First-principles data

## LaY5Al4 in P4/mmm, neutral Y vacancy (site 3 of 3), 40-atom cell
PBEsol results
density of states within about 0.4 eV of the Fermi level: 0.740 states/eV per atom

## BaPd2P4 (barium palladium phosphide) in I4/mmm, tetragonal, (100) surface plane, thickness t = 10.2 Å
PET-OMat-S (machine-learned potential) results
surface energy: 0.50 J/m²

## Ti4Si3Ge in P2/m
HSEsol results
density of states within about 0.4 eV of the Fermi level: 0.394 states/eV per atom

## In4AlSb5 in I-4m2
LDA results
formation energy: -0.09 eV per atom

## MgCdZnSe3 (magnesium cadmium zinc selenide) in Imm2, orthorhombic, (010) surface plane, thickness t = 4.2 Å
HSE06 results
calculated smallest direct gap: 3.175 eV

## Ni5Si in P-62m, Mn substituting for Ni (next to 9 Ni and 3 Si), 1 in 30
HSE06 results
remark: doubtful
net spin moment of the cell: 21.45 μB

## InGa2 in Fd-3m, Sn substituting for Ga, 1 in 16
HSE06 results
remark: doubtful
density of states within about 0.4 eV of the Fermi level: 0.402 states/eV per atom

## intermetallic MgAuZn2 in I4/mmm, tetragonal, (100) surface plane, thickness t = 8.1 Å
vdW-DF2 results
work function: 3.71 eV

## intermetallic FrK2Au3Bi2 in R-3m, rhombohedral
PET-MAD-S 1.6 (machine-learned potential) results
volume: 34.3 Å³ per atom

## Nb4Pt5Ge5 (niobium platinum germanide) in C2, monoclinic, point defect V_Pt (q = 0) (8-fold site), 28 atoms per supercell, pure elements as reference
r²SCAN results
formation energy: 3.32 eV

## La2Y4Sn3O2 (lanthanum yttrium tin oxide) in I4/mmm, tetragonal, (101) surface plane, thickness t = 9.1 Å
r²SCAN results
mean distance to the nearest neighbour: 2.608 Å
distance between the film's outermost nuclei: 8.466 Å
shortest distance between two atoms: 2.322 Å

## MgCd2S3 (magnesium cadmium sulfide) in Cmc21, orthorhombic, (100) surface plane, thickness t = 6.1 Å
HSE06 results
calculated band gap: 3.43 eV

## TiCoPtAl in R3m, Pd substituting for Pt, 1 in 8
MS0 results
calculated gap between filled and empty levels: 0.036 eV

## intermetallic TaCo2Ni, slab cut parallel to the (0001) plane, film thickness ~12 Å, plane indexed on the ordered lattice, Cu replacing the outermost Co atoms
PBEsol results
mean distance to the nearest neighbour: 2.472 Å
height between the outermost atoms: 10.48 Å
distance from a replaced site to the nearest atom of the rest of the film: 2.558 Å

## LiScI4 (lithium scandium iodide) in C2/m, monoclinic
HSE06+D3 results
remark: doubtful
electron effective mass: 1.13 electron masses

## VNbO4 (vanadium niobium oxide) in C2/c, monoclinic
HSE12 results
calculated band gap: 2.82 eV

## intermetallic V4WRu in Cmmm, orthorhombic, (100) surface plane, thickness t = 10.5 Å
optB88-vdW results
remark: doubtful: it includes the strain energy of another functional's geometry
surface energy: 3.00 J/m²

## Pb3SnS4 (lead tin sulfide) in P21/m, monoclinic, (010) surface plane, thickness t = 6.2 Å
PBEsol results
calculated smallest direct gap: 0.540 eV

## TlF (thallium fluoride) in Pbcm, orthorhombic, two-dimensional structure, 2L
r2SCAN+rVV10 results
calculated band gap: 3.57 eV

## La2AuGe in P21/m
PBEsol results
density of states within about 0.4 eV of the Fermi level: 0.959 states/eV per atom

## intermetallic FeCo3Al2 in P4/mmm, tetragonal, point defect Cu_Co (8-fold site), 1 in every 12 substituted
PBEsol+DMFT results
largest lasting moment of a d shell in the paramagnet: 2.517 μB
largest instantaneous moment of a d shell: 2.744 μB

## AgCuInGaSe4 in I-4, Cd substituting for Cu, 1 in 4
r2SCAN+rVV10+SOC results
remark: doubtful: it includes the strain energy of another functional's geometry
substitution energy: 0.31 eV

## Ba2Au2Al6Si3 (barium gold aluminum silicide) in I4mm, tetragonal, point defect V_Al (q = 0) (5-fold site), calculated in a cell of 26 atoms
r2SCAN+SOC results
density of states within about 0.4 eV of the Fermi level: 0.309 states/eV per atom

## Y2AgSn in P4/mmm
AM05 results
density of states within about 0.4 eV of the Fermi level: 0.810 states/eV per atom

## Au7AgIn2Sb2 (gold silver indium antimonide) in C2/m, monoclinic
GAM results
density of states within about 0.4 eV of the Fermi level: 0.410 states/eV per atom

## intermetallic Ru5Ir in P-62m, hexagonal, (10-10) surface plane, thickness t = 12.1 Å
PBEsol results
surface energy: 3.91 J/m²

## MgSc2N (magnesium scandium nitride) in P63/mmc, hexagonal, (10-10) surface plane, thickness t = 8.3 Å
LDA results
work function: 3.15 eV

## Ba2PtSi in Amm2, Sr substituting for Ba (next to 6 Ba, 3 Pt and 4 Si), 1 in 16
r²SCAN results
lattice constant a: 4.517 Å
lattice constant b: 5.113 Å
lattice constant c: 10.81 Å
mean distance from the doped site to its 13 nearest neighbours: 3.701 Å
change in volume per atom: -0.570 %

## YFeC (yttrium iron carbide) in P42/mmc, tetragonal, point defect Zn_Fe, 1 in every 8 substituted
r2SCAN+rVV10 results
density of states within about 0.4 eV of the Fermi level: 0.532 states/eV per atom
spin polarisation near the Fermi level: -31.60 %
net spin moment of the cell: 12.6 μB
largest spin moment on one atom: 2.201 μB

## intermetallic Au4Ag7 in P-6m2, hexagonal, point defect Cd_Au (11-fold site), 1 in every 16 substituted
MS-B86bl results
remark: doubtful: it includes the strain energy of another functional's geometry
substitution energy: -0.06 eV

## Ti2CrIr2CoGa2 in P-4m2, tetragonal, point defect Cu_Cr, 1 in every 4 substituted
vdW-DF-C09 results
density of states within about 0.4 eV of the Fermi level: 0.618 states/eV per atom
spin polarisation near the Fermi level: -23.98 %
net spin moment of the cell: 8.877 μB
largest spin moment on one atom: 2.859 μB

## ordered GeS0.125Se0.375Te0.5 in Pm, monoclinic, point defect V_Te (q = 0) (site 1 of 4), calculated in a cell of 32 atoms
HSE06 results
calculated widest gap near the Fermi level: 0.670 eV
calculated gap between filled and empty levels: 0.670 eV